Calculated properties

Crystal, Case, Theory, Remark, Result
CCHCH(O)CHCC on Ru(10-11), -, rev-vdW-DF2, this method missed its lab check, "formation energy taking CH4(g), H2O(g) and H2(g) as reference states 5.49 eV"
MoBr adsorbed on Mo(110), -, rev-vdW-DF2, "this method missed its lab check; some starts fell apart, so it may be short-lived", "formation energy, ΔE_form, using solid Mo, HBr gas and H2 gas as references -0.94 eV"
N occupying the oxygen site in underdense a-InGaZnO4 (ρ = 4.75 g cm⁻³), "Fermi level at the conduction band edge, reference states ½N2 and ½O2, oxygen site with original nearest neighbors Ga (1.84 Å) and In (2.04, 2.11 Å)", DFT-HSE06, "a learned potential made the glass; not checked against measurements, and a related check on crystals missed; a single hole may be bound too weakly; one site in one model", energy required to form the defect in charge state 0 4.75 eV
NH2NH on Rh(211), -, rev-vdW-DF2, this method missed its lab check, "formation energy (reference species: NH3(g), H2(g)) 0.30 eV"